Crystal	Space group	System	Method	Result
W3Ru2Al3	Pmm2	on the lattice of Ti3Ru2Al3	PBE	electronic DOS in a window of about ±0.2 eV centered on the Fermi energy 0.481 states/eV per atom
PtHgSeTe	P4/mmm	on the lattice of PtPbSeTe	optB88-vdW	electronic DOS in a window of about ±0.2 eV centered on the Fermi energy 0.617 states/eV per atom; average Fermi velocity 7.487 10⁵ m/s